First-principles data

At the LDA level, ZnIn2SiO6 (space group I4/m, no. 87) shows a density of 6.952 g/cm³, a mean distance to the nearest neighbour of 1.852 Å, a lattice constant a of 5.323 Å, a lattice constant c of 7.066 Å and a mean distance from the Zn site to its 6 nearest neighbours of 2.049 Å.
At the r²SCAN level, Ca2NbSnO6 (space group I4/m) shows a density of 5.061 g/cm³, a mean distance to the nearest neighbour of 2.112 Å, a lattice constant a of 5.609 Å, a lattice constant c of 8.087 Å and a mean distance from the Ca site to its 8 nearest neighbours of 2.629 Å.
At the r²SCAN level, fluorite-type Al2Cu (-3% biaxial strain in the (001) plane) shows a density of 4.293 g/cm³, a mean distance to the nearest neighbour of 2.455 Å, a shortest distance from Al to its first shell of neighbours of 2.455 Å, a longest distance from Al to its first shell of neighbours of 2.455 Å and a strain normal to the (001) plane of 2.627 %. Experiment gives unstrained Al2Cu (θ, I4/mcm) a density of 4.27 g/cm³.
According to PBE+D3(BJ), TaWSe4 (space group P-6m2, no. 187) has a density of 9.146 g/cm³, a mean distance to the nearest neighbour of 2.565 Å, a lattice constant a of 3.353 Å, a lattice constant c of 12.69 Å and a mean distance from the W site to its 6 nearest neighbours of 2.549 Å. In the lab, W0.50Ta0.50Se2 (alloy, CdCl2 type, R-3m) shows a density of 8.999 g/cm³ (powder, X-ray density).
According to PBE, rock-salt GaP (space group Fm-3m) has a density of 4.870 g/cm³, a mean distance to the nearest neighbour of 2.580 Å, a lattice constant a of 5.160 Å and a shortest distance from Ga to another atom of 2.580 Å. When GaP (zincblende, F-43m) is measured, the density is 4138 kg/m³ (298 K).
At the PBE+D3(BJ) level, ZnAl2GeO6 (space group P-3m1, no. 164) shows a density of 4.449 g/cm³, a mean distance to the nearest neighbour of 1.847 Å, a lattice constant a of 2.990 Å, a lattice constant c of 13.88 Å and a mean distance from the Ge site to its 6 nearest neighbours of 1.968 Å.
According to PBEsol, VTaTiC3 (space group P3m1, no. 156) has a density of 8.828 g/cm³, a mean distance to the nearest neighbour of 2.133 Å, a lattice constant a of 3.049 Å, a lattice constant c of 7.381 Å and a mean distance from the Ti site to its 6 nearest neighbours of 2.153 Å.
According to PBE, GaAl2N3 (space group P3m1, no. 156) has a density of 4.162 g/cm³, a mean distance to the nearest neighbour of 1.912 Å, a lattice constant a of 3.147 Å, a lattice constant c of 7.710 Å and a mean distance from the N site to its 4 nearest neighbours of 1.927 Å.